Computed values

Ge2SeTe, 2D form, in-plane εxx = εyy = +1% by DFT (LDA) => me* 0.16 m_0
InAlO3 (space group Cm), -1.5% uniaxial strain along [001] by DFT-PBE => me* 0.26 m_0